First-principles data

the first intermediate in the aqueous cleavage of the Ga-Sb bond of Ga(OH)2(H2O)-SbH2 (a cluster model of GaSb) by HBr (3 further explicit waters, etchant at 1 mol/L, its parts already together, a path on which the metal first binds the new group; at this point: with the bond whole and a new group other than water on the metal) was studied in ωB97M-V/SMD//B3LYP-D4, where its Ga-Sb Wiberg bond order (bond to the leaving group) equals 0.99, its intrinsic atomic orbital charge on the central Ga equals 0.76 e, its intrinsic atomic orbital charge on the leaving Sb equals 0.17 e and its Ga-Br Wiberg bond order (new bond) equals 0.83.